First-principles data

[B3LYP-D4/C-PCM with no outer waters] aqueous [Ba(NO3)(H2O)8]⁺ ion, capped square antiprismatic, singlet, ligand bound by 1 O; ligand, in any protonation state: nitrate: distance from the most positive H to its bonded O atom = 0.970 Å, zero-point vibrational energy = 527.0 kJ/mol, CN_Ba = 9
[B3LYP-D4/C-PCM with no outer waters] [Pt(C2H3O2)(OH)(H2O)2] (solvent: water), square planar, singlet, ligand bound by 1 carboxyl O; ligand, in any protonation state: acetate: distance from the most positive H to its bonded O atom = 0.975 Å, zero-point vibrational energy = 301.0 kJ/mol, CN_Pt = 4
[B3LYP-D4/C-PCM with no outer waters] aqueous [Pt(C2O4)(OH)2(H2O)2], octahedral, singlet, ligand bound by 2 carboxyl O; ligand, in any protonation state: oxalate: distance from the most positive H to its bonded O atom = 0.978 Å, zero-point vibrational energy = 278.3 kJ/mol, CN_Pt = 6
[B3LYP-D4/C-PCM with no outer waters] aqueous [Ti(H3SiO4)(H2O)5]²⁺, octahedral, doublet, ligand bound by 1 O, protonated at O ×3; ligand, in any protonation state: silicate: distance from the most positive H to its bonded O atom = 0.972 Å, zero-point vibrational energy = 448.4 kJ/mol, CN_Ti = 6
[B3LYP-D4/C-PCM with no outer waters] [Hg(C2O4)(OH)(H2O)]⁻ in aqueous solution, distorted seesaw, singlet, ligand bound by 2 carboxyl O; ligand, in any protonation state: oxalate: distance from the most positive H to its bonded O atom = 0.970 Å, zero-point vibrational energy = 158.2 kJ/mol, CN_Hg = 4
[B3LYP-D4/C-PCM with no outer waters] [Ge(C6H5O3)(OH)3(H2O)] (solvent: water), distorted octahedral, singlet, ligand bound by 1 carbonyl O and 1 phenolic O; ligand, in any protonation state: maltolate: distance from the most positive H to its bonded O atom = 0.971 Å, zero-point vibrational energy = 438.8 kJ/mol, CN_Ge = 6
[B3LYP-D4/C-PCM with no outer waters] [Ir(C3H4N2)(H2O)5]³⁺(aq), octahedral, singlet, ligand bound by 1 ring N, protonated at ring N; ligand, in any protonation state: pyrazole: distance from the most positive H to its bonded O atom = 0.976 Å, zero-point vibrational energy = 536.8 kJ/mol, CN_Ir = 6
[B3LYP-D4/C-PCM with no outer waters] aqueous [Fe(C2H7O7P2)(H2O)5]⁺ ion, octahedral, quintet, ligand bound by 1 phosphoryl O, protonated at alcohol O and phosphoryl O ×3; ligand, in any protonation state: 1-hydroxyethane-1,1-diphosphonate: distance from the most positive H to its bonded O atom = 0.974 Å, zero-point vibrational energy = 637.2 kJ/mol, CN_Fe = 6
[B3LYP-D4/C-PCM with no outer waters] [Ge(C2O4)2(OH)(H2O)]⁻ in aqueous solution, octahedral, singlet, ligand bound by 4 carboxyl O; ligand, in any protonation state: oxalate: distance from the most positive H to its bonded O atom = 0.974 Å, zero-point vibrational energy = 245.0 kJ/mol, CN_Ge = 6
[B3LYP-D4/C-PCM with no outer waters] aqueous [Au(CH3N5)(OH)2(H2O)]⁺ ion, square planar, singlet, ligand bound by 1 ring N, protonated at ring N; ligand, in any protonation state: 5-aminotetrazolate: distance from the most positive H to its bonded O atom = 0.977 Å, zero-point vibrational energy = 311.8 kJ/mol, CN_Au = 4
[B3LYP-D4/C-PCM with no outer waters] aqueous [Cr(C6H4O2)2(H2O)2]⁻, octahedral, quartet, ligand bound by 4 phenolic O; ligand, in any protonation state: catecholate: distance from the most positive H to its bonded O atom = 0.972 Å, zero-point vibrational energy = 587.4 kJ/mol, CN_Cr = 6
[B3LYP-D4/C-PCM with no outer waters] [Sb(H2PO4)2(OH)(H2O)] (solvent: water), seesaw, singlet, ligand bound by 2 phosphoryl O, protonated at phosphoryl O ×4; ligand, in any protonation state: phosphate: distance from the most positive H to its bonded O atom = 0.974 Å, zero-point vibrational energy = 300.9 kJ/mol, CN_Sb = 4